We ran DFT-PBE on MnSiO<sub>3</sub> (manganese(II) metasilicate) (P2<sub>1</sub>/c) and found that its c<sub>33</sub> is 230 GPa, its c<sub>44</sub> is 46.5 GPa and its c<sub>66</sub> is 22.1 GPa.